First-principles data

1. initially bare monoclinic HfO2(-111), after adsorbing 5.3 HCl per nm², removal of one surface atom as HfCl4(g), 1.31 nm² cell: RPBE//r2SCAN+rVV10 (remark: not checked against measurements; a rebuilt layer, which a real surface needn't reach; an upper bound) removal energy at the easiest site found, with any ligands taken from the surface 2.08 eV
2. TiN(100) slab, initially bare, with H surface coverage of 11.2 atoms per square nanometre, removal of one surface atom as TiH(g), 0.71 nm² supercell: rev-vdW-DF2//r2SCAN+rVV10 (remark: not checked against measurements; a rebuilt layer, which a real surface needn't reach; an upper bound) removal energy at the easiest site found, with any ligands taken from the surface 7.85 eV